Task: estimate the harmonic transition-state theory on RPBE//rev-vdW-DF2 result for the reaction CH3NC(CH3)NC* + O* → CH2NC(CH3)NC* + OH* on Ir(111).
Answer: log10 of the forward rate constant in site⁻¹ s⁻¹ at 200 °C and unit coverages -0.6, log10 of the forward rate constant in site⁻¹ s⁻¹ at 300 °C and unit coverages 1.7, log10 of the forward rate constant in site⁻¹ s⁻¹ at 400 °C and unit coverages 3.3 and log10 k_b (s⁻¹ per site, unit coverages) at 300 °C 1.5

Q: What does harmonic transition-state theory on rev-vdW-DF2 give for the reaction Ru(EtCp)(dmpd)* → Ru(cyclo[C(CHCH3)CHCHCHCH])(dmpd)* + H* on Ru(0001) precovered with 5.0 O per nm² (1.59 nm² cell, dmpd: 2,4-dimethylpentadienyl) (remark: this method missed its lab check on clean surfaces' barriers; the barrier may be too high, as the path starts above the reactants' lowest state; may be too fast, as any rise to the separated fragments isn't counted)?
A: The base-10 logarithm of the forward reaction rate constant in s⁻¹ at 200 °C is 6.3, the base-10 logarithm of the forward reaction rate constant in s⁻¹ at 300 °C is 7.3 and the base-10 logarithm of the forward reaction rate constant in s⁻¹ at 400 °C is 8.1.

Task: estimate the harmonic transition-state theory on RPBE//rev-vdW-DF2 result for the *Al(N(CH3)2)3 + *ScCl3 → *Al(N(CH3)2)3Cl + *ScCl2 step over the Al–Sc-terminated Al3Sc (111) facet.
Answer: log10 of the forward rate constant in site⁻¹ s⁻¹ at 200 °C and unit coverages -2.8, log10 of the forward rate constant in site⁻¹ s⁻¹ at 300 °C and unit coverages -0.2, log10 of the forward rate constant in site⁻¹ s⁻¹ at 400 °C and unit coverages 1.6 and log10 k_b (s⁻¹ per site, unit coverages) at 300 °C 11.4

Task: estimate the harmonic transition-state theory on r2SCAN+rVV10//rev-vdW-DF2 result for the reaction RhCl(CO)2* + H* → Rh(CO)2* + HCl* on Rh(211) (remark: the same calculation in rev-vdW-DF2 missed its lab check on barriers; probably too high; no saddle, and the path may rise further; the slab's lower magnetic state isn't used; a reactant or product has no intact minimum).
Answer: log10 of the forward rate constant in site⁻¹ s⁻¹ at 200 °C and unit coverages -8.7, log10 of the forward rate constant in site⁻¹ s⁻¹ at 300 °C and unit coverages -4.6 and log10 of the forward rate constant in site⁻¹ s⁻¹ at 400 °C and unit coverages -1.8

Task: estimate the harmonic transition-state theory on rev-vdW-DF2 result for decomposition of adsorbed CHCHC(O)CHCHCCH to adsorbed CHCHC(O)CHCHC and adsorbed CH on the Mo(110) surface (remark: this method missed its lab check on barriers).
Answer: base-10 logarithm of the forward reaction rate constant in s⁻¹ at 200 °C 6.0, base-10 logarithm of the forward reaction rate constant in s⁻¹ at 300 °C 7.3, base-10 logarithm of the forward reaction rate constant in s⁻¹ at 400 °C 8.2 and log10 k_b (s⁻¹ per site, unit coverages) at 300 °C 2.4

Task: estimate the harmonic transition-state theory on RPBE//rev-vdW-DF2 result for the fragmentation of SiHOCH(CH2N(CH3)2)(CH3) adsorbed on Cu(111) into the surface species SiH and 1-(dimethylamino)propan-2-olate (dmap: 1-dimethylamino-2-propoxide).
Answer: base-10 logarithm of the forward reaction rate constant in s⁻¹ at 200 °C -2.6, base-10 logarithm of the forward reaction rate constant in s⁻¹ at 300 °C 0.1, base-10 logarithm of the forward reaction rate constant in s⁻¹ at 400 °C 1.9 and log10 k_b (s⁻¹ per site, unit coverages) at 300 °C 8.5

Q: What does harmonic transition-state theory on RPBE//rev-vdW-DF2 give for the elementary step NH2(ads) + O(ads) → NH(ads) + OH(ads) on the Al-terminated (110) surface of Al3Ta?
A: The log10 of the forward rate constant in site⁻¹ s⁻¹ at 200 °C and unit coverages is 3.1, the log10 of the forward rate constant in site⁻¹ s⁻¹ at 300 °C and unit coverages is 4.8, the log10 of the forward rate constant in site⁻¹ s⁻¹ at 400 °C and unit coverages is 6.0 and the log10 k_b (s⁻¹ per site, unit coverages) at 300 °C is 8.0.

Q: What does harmonic transition-state theory on rev-vdW-DF2 give for the reaction CH3C(CH2)CH3* → CH3C(CH2)CH2* + H* on Al/Ni-terminated NiAl(110) (remark: this method missed its lab check on barriers)?
A: The base-10 logarithm of the forward reaction rate constant in s⁻¹ at 200 °C is 3.7, the base-10 logarithm of the forward reaction rate constant in s⁻¹ at 300 °C is 5.1, the base-10 logarithm of the forward reaction rate constant in s⁻¹ at 400 °C is 6.1, the log10 k_b (s⁻¹ per site, unit coverages) at 300 °C is 7.8 and the reactive sticking coefficient at 300 °C (log10) is -6.6.

Q: What does harmonic transition-state theory on optB88-vdW//rev-vdW-DF2 give for SiH2Cl* → SiHCl* + H* on the Si-terminated TaSi2(10-12) surface (remark: the same calculation in rev-vdW-DF2 missed its lab check on barriers; further bonds break past the saddle)?
A: The base-10 logarithm of the forward reaction rate constant in s⁻¹ at 200 °C is 13.0, the base-10 logarithm of the forward reaction rate constant in s⁻¹ at 300 °C is 13.1, the base-10 logarithm of the forward reaction rate constant in s⁻¹ at 400 °C is 13.1 and the log10 k_b (s⁻¹ per site, unit coverages) at 300 °C is 10.3.

Task: estimate the harmonic transition-state theory on RPBE//rev-vdW-DF2 result for SiCl3OCH(CH3)2* dissociation into SiCl2OCH(CH3)2* and Cl* on the Si-terminated C49-TiSi2(021) surface (a < c < b) (remark: the saddle is mainly another motion than the bond's breaking; the reactant is unbound in this method, so this means little).
Answer: base-10 logarithm of the forward reaction rate constant in s⁻¹ at 200 °C 0.2, base-10 logarithm of the forward reaction rate constant in s⁻¹ at 300 °C 2.2 and base-10 logarithm of the forward reaction rate constant in s⁻¹ at 400 °C 3.7

Task: estimate the harmonic transition-state theory on r2SCAN+rVV10//rev-vdW-DF2 result for the elementary step Al(C2H5)2* → Al(C2H5)* + C2H5* on CoAl(110) with mixed Al/Co termination (remark: the same calculation in rev-vdW-DF2 missed its lab check on barriers; the slab's lower magnetic state isn't used).
Answer: base-10 logarithm of the forward reaction rate constant in s⁻¹ at 200 °C 12.3, base-10 logarithm of the forward reaction rate constant in s⁻¹ at 300 °C 12.3, base-10 logarithm of the forward reaction rate constant in s⁻¹ at 400 °C 12.3 and log10 k_b (s⁻¹ per site, unit coverages) at 300 °C 7.2

Q: What does harmonic transition-state theory on rev-vdW-DF2 give for Co(CO)(ads) → Co(ads) + CO(ads) on CoSi(100) with mixed Co/Si termination (remark: this method missed its lab check on barriers; no saddle, as the path falls straight to the products)?
A: The base-10 logarithm of the forward reaction rate constant in s⁻¹ at 200 °C is 7.7, the base-10 logarithm of the forward reaction rate constant in s⁻¹ at 300 °C is 8.4, the base-10 logarithm of the forward reaction rate constant in s⁻¹ at 400 °C is 9.0 and the log10 k_b (s⁻¹ per site, unit coverages) at 300 °C is 9.2.

Q: What does harmonic transition-state theory on optB88-vdW//rev-vdW-DF2 give for the scission of surface-bound PO into adsorbed O and P on the Si-terminated (011) plane of IrSi (Miller indices referred to axes with b < a < c) (remark: the same calculation in rev-vdW-DF2 missed its lab check on barriers)?
A: The base-10 logarithm of the forward reaction rate constant in s⁻¹ at 200 °C is -1.1, the base-10 logarithm of the forward reaction rate constant in s⁻¹ at 300 °C is 1.5, the base-10 logarithm of the forward reaction rate constant in s⁻¹ at 400 °C is 3.4 and the log10 k_b (s⁻¹ per site, unit coverages) at 300 °C is 13.1.

Task: estimate the harmonic transition-state theory on r2SCAN+rVV10//rev-vdW-DF2 result for the reaction of adsorbed MoO(NH)Cl2 with adsorbed H to produce adsorbed MoO(NH)Cl and HCl on the Mo/N-terminated (001) surface of β-Mo2N (remark: the same calculation in rev-vdW-DF2 missed its lab check on barriers; the program warned about an electronic state; only an estimate, as no saddle converged).
Answer: log10 of the forward rate constant in site⁻¹ s⁻¹ at 200 °C and unit coverages -13.0, log10 of the forward rate constant in site⁻¹ s⁻¹ at 300 °C and unit coverages -8.3, log10 of the forward rate constant in site⁻¹ s⁻¹ at 400 °C and unit coverages -4.9 and log10 k_b (s⁻¹ per site, unit coverages) at 300 °C 12.0

Task: estimate the harmonic transition-state theory on RPBE//rev-vdW-DF2 result for the NH3* + I* -> NH2* + HI* step on the Si-terminated tetragonal MoSi2(112) slab (remark: a lower minimum lies just before the saddle).
Answer: log10 of the forward rate constant in site⁻¹ s⁻¹ at 200 °C and unit coverages 1.7, log10 of the forward rate constant in site⁻¹ s⁻¹ at 300 °C and unit coverages 3.8 and log10 of the forward rate constant in site⁻¹ s⁻¹ at 400 °C and unit coverages 5.2

Q: What does harmonic transition-state theory on rev-vdW-DF2 give for Ta(NH3)Cl5_ads → Ta(HCl)(NH2)Cl4_ads on TaN(10-11) (ε phase, N surface termination) (remark: this method missed its lab check on barriers; only an estimate, as no saddle converged)?
A: The base-10 logarithm of the forward reaction rate constant in s⁻¹ at 200 °C is -16.0, the base-10 logarithm of the forward reaction rate constant in s⁻¹ at 300 °C is -10.4, the base-10 logarithm of the forward reaction rate constant in s⁻¹ at 400 °C is -6.5 and the log10(k_rev/s⁻¹) at 300 °C is 13.1.